Calculated properties

Ag3Al, (11-20) film, about 9 Å thick, with Au for the outermost Ag | HSE12s | density of states N(E) averaged over approximately E_F ± 0.2 eV: 0.239 states/eV per atom
V2Ni13 (space group P-1), (100) surface, 8.5 Å film | HISS | density of states N(E) averaged over approximately E_F ± 0.2 eV: 0.402 states/eV per atom
Fe4Hf3Ta (space group P4/mmm), (110)-oriented surface, film 6.5 angstroms in thickness | r2SCAN | density of states N(E) averaged over approximately E_F ± 0.2 eV: 0.845 states/eV per atom | largest local magnetic moment (spin contribution): 2.313 Bohr magnetons
AsPVW (space group Pmn21), (010)-oriented surface, film 5.7 angstroms in thickness | r2SCAN+D3(BJ)-ATM | density of states N(E) averaged over approximately E_F ± 0.2 eV: 0.717 states/eV per atom
GeO6V2 (space group C2/m), (100)-oriented surface, film 20.6 angstroms in thickness | r2SCAN | density of states N(E) averaged over approximately E_F ± 0.2 eV: 0.277 states/eV per atom | spin polarisation near the Fermi level: 100 % | largest local magnetic moment (spin contribution): 1.040 Bohr magnetons
Ga3TaV4 (space group Immm), (010)-oriented surface, film 10.3 angstroms in thickness | r2SCAN | density of states N(E) averaged over approximately E_F ± 0.2 eV: 0.833 states/eV per atom
AgCu2Ni (space group I4/mmm), (100)-oriented surface, film 9.3 angstroms in thickness | LDA | density of states N(E) averaged over approximately E_F ± 0.2 eV: 0.557 states/eV per atom
AlCCr2 (space group R3m), (11-20)-oriented surface, film 8.4 angstroms in thickness | PBEsol | density of states N(E) averaged over approximately E_F ± 0.2 eV: 0.756 states/eV per atom | spin polarisation near the Fermi level: 23.13 % | largest local magnetic moment (spin contribution): 1.891 Bohr magnetons
Ru6Ti5W, (001) surface slab, ~13 Å thick ({110} of the parent cubic lattice), outermost Ru replaced by Al | PBEsol | density of states N(E) averaged over approximately E_F ± 0.2 eV: 0.586 states/eV per atom
AuCu (space group R-3m), (11-20)-oriented surface, film 12.7 angstroms in thickness | BLYP | density of states N(E) averaged over approximately E_F ± 0.2 eV: 0.311 states/eV per atom
AsSn3Te2 (space group I4/mmm) | LDA (remark: doubtful) | density of states N(E) averaged over approximately E_F ± 0.2 eV: 0.402 states/eV per atom
CuHf6Te2, (10-10) surface slab, thickness t ≈ 13 Å (ordered-cell indices), Ti substitution at the outermost Hf sites | HSE06 (remark: doubtful: the cells may be in different spin or electronic states, so their differences needn't come from the stated change) | density of states N(E) averaged over approximately E_F ± 0.2 eV: 0.390 states/eV per atom
C11b Ge2Mo, (100)-oriented surface, film 6.6 angstroms in thickness | PBEsol | density of states N(E) averaged over approximately E_F ± 0.2 eV: 0.771 states/eV per atom
AlIrSc2 (space group P4/mmm), (110)-oriented surface, film 9.3 angstroms in thickness | BEEF-vdW | density of states N(E) averaged over approximately E_F ± 0.2 eV: 0.628 states/eV per atom
BaGe2In4 (space group P42/mnm), (001)-oriented surface, film 6.7 angstroms in thickness | HSE06 | density of states N(E) averaged over approximately E_F ± 0.2 eV: 0.339 states/eV per atom
CoFe2Pt3 (space group P2/m), (110)-oriented surface, film 9.2 angstroms in thickness | r2SCAN | density of states N(E) averaged over approximately E_F ± 0.2 eV: 0.606 states/eV per atom | spin polarisation near the Fermi level: -55.76 % | largest local magnetic moment (spin contribution): 3.448 Bohr magnetons
Ba2Bi2SY2 (space group I4/mmm), (100)-oriented surface, film 10.3 angstroms in thickness | PBEsol | density of states N(E) averaged over approximately E_F ± 0.2 eV: 1.085 states/eV per atom
RhCo (space group I41/amd), (001) surface, 12.9 Å film | PBEsol | density of states N(E) averaged over approximately E_F ± 0.2 eV: 1.710 states/eV per atom | spin polarisation near the Fermi level: -16.28 % | largest local magnetic moment (spin contribution): 1.807 Bohr magnetons
Ca2Pt2Pd2P3 (space group I-4m2) | vdW-DF3-opt2 | density of states N(E) averaged over approximately E_F ± 0.2 eV: 0.410 states/eV per atom
Ni4Si (space group I4/m), (110)-oriented surface, film 11.5 angstroms in thickness | HSEsol | density of states N(E) averaged over approximately E_F ± 0.2 eV: 0.553 states/eV per atom
CoIr2Ti4 (space group R-3m), (0001)-oriented surface, film 13.8 angstroms in thickness | vdW-DF2 | density of states N(E) averaged over approximately E_F ± 0.2 eV: 0.868 states/eV per atom | spin polarisation near the Fermi level: 32.59 % | largest local magnetic moment (spin contribution): 0.796 Bohr magnetons
Mo3Nb2Ta (space group Cmm2) | rev-vdW-DF2 | density of states N(E) averaged over approximately E_F ± 0.2 eV: 0.668 states/eV per atom
CMn2Zn (space group P63/mmc), (10-10)-oriented surface, film 4.9 angstroms in thickness | HSE06 | density of states N(E) averaged over approximately E_F ± 0.2 eV: 0.336 states/eV per atom | largest local magnetic moment (spin contribution): 3.536 Bohr magnetons
AgPd5, (010) surface slab, ~12 Å thick | LDA | density of states N(E) averaged over approximately E_F ± 0.2 eV: 1.495 states/eV per atom